First-principles data

When Rb<sub>3</sub>K<sub>2</sub>CuAsP [R-3m] (0% unlike-species pairs, R-3m ordering) is calculated with DFT (r2SCAN), the energy relative to the R3m order is 0.852 meV/atom.
When Fe<sub>3</sub>Co<sub>6</sub>Ni<sub>2</sub>Pd<sub>4</sub> [Cm] (67% unlike-species pairs, Cm ordering) is calculated with hybrid DFT (HSE06) (remark: doubtful: it includes the strain energy of another functional's geometry), the energy of formation is -0.12 eV per atom.
When Bi<sub>3</sub>InS<sub>6</sub> [Cmc2<sub>1</sub>] is calculated with DFT-PBEsol, the mean electron mass is 0.61 electron masses.
We ran DFT (r2SCAN) on Sc5Ag4Al [P4/mmm] and found that its elastic constant C33 is 113.7 GPa, its elastic constant C44 is 55.81 GPa, its Poisson's ratio (Hill average) is 0.317, its longitudinal speed of sound in a polycrystal is 4.868 km/s, its transverse speed of sound in a polycrystal is 2.520 km/s and its elastic Debye temperature is 310.4 K.
We ran DFT (r2SCAN) on Hf<sub>2</sub>N<sub>2</sub>O [C2/m] (+1% (001) biaxial strain) and found that its longest distance from Hf to its first shell of neighbours is 2.428 Å and its strain normal to the (001) plane is -0.672 %.
We ran DFT-PBEsol on Ga<sub>2</sub>Al<sub>4</sub>AsBi<sub>5</sub> [P3m1] (remark: without LO-TO splitting) and found that its top optical phonon is 329 cm⁻¹.
When Bi<sub>2</sub>MnAlO<sub>6</sub> [P4/mmm] is calculated with PBEsol+SOC, the density of states within about 0.2 eV of the Fermi level is 0.329 states/eV per atom, the largest spin moment on one atom is 3.204 μB and the largest orbital moment on one atom, in size is 0.031 μB.
When Li<sub>3</sub>AsO<sub>4</sub> [P-43n] ((001) in-plane biaxial strain of +3%, no out-of-plane cell relaxation) is calculated with DFT-PBEsol, the onset of strong absorption (10 per μm) is 4.618 eV, the reflectance at 589 nm is 8.766 %, the refractive index at 589 nm is 1.841, the extinction coefficient at 589 nm is 0.000, the refractive index at 193 nm is 1.871 and the extinction coefficient at 193 nm is 0.790.
We ran MACE-MPA-0 (machine-learned potential) on TiIrSi [P-62m] and found that its volume is 14.5 Å³ per atom.
We ran DFT (LDA) on GdLiS<sub>2</sub> [R-3m] (keeping the GdInS<sub>2</sub> lattice) and found that its theoretical band gap is 1.34 eV.
We ran DFT-PBEsol on FeCoB<sub>2</sub> [Imma] and found that its density is 7.366 g/cm³, its mean distance to the nearest neighbour is 1.946 Å, its lattice constant a is 2.880 Å, its lattice constant b is 2.933 Å, its lattice constant c is 14.56 Å and its mean distance from the Co site to its 7 nearest neighbours is 2.104 Å.
We ran SevenNet-0 (machine-learned potential) on HfZrV<sub>2</sub>C<sub>2</sub>N<sub>2</sub> [C2/m] and found that its lowest optical phonon at the zone centre (negative if imaginary) is -159.9 cm⁻¹.
When MnTiVSe<sub>4</sub> [Cm] (AFM ↑↓↑↓) is calculated with WC, the net moment is 0.00 μB per atom.
When Cu4MnTe4 [I-42m] is calculated with AM05 (remark: doubtful: it includes the strain energy of another functional's geometry), the energy of formation is 0.01 eV per atom.
We ran DFT-PBEsol on Heusler MnCo<sub>2</sub>Sn and found that its density of states within about 0.2 eV of the Fermi level is 0.327 states/eV per atom, its mean Fermi velocity is 5.355 10⁵ m/s, its spin polarisation near the Fermi level is 81.66 %, its largest spin moment on one atom is 3.130 μB, its magnetocrystalline anisotropy (positive for an easy axis) is 0.000 meV/atom and its magnetocrystalline anisotropy per volume (positive for an easy axis) is 0.000 MJ/m³. Experiment gives it an ordered moment of 4 μB (L2_1, for Mn).
We ran DFT (r2SCAN) on CdMnAu2 [Fm-3m] (remark: without LO-TO splitting) and found that its top optical phonon is 151 cm⁻¹.